With HSE06, we obtain for orthorhombic BaSm2CoO5 [Imm2] a theoretical density of 7.35 g/cm^3 and a signed distance to the hull of all other phases (positive above) of -8 meV atom⁻¹.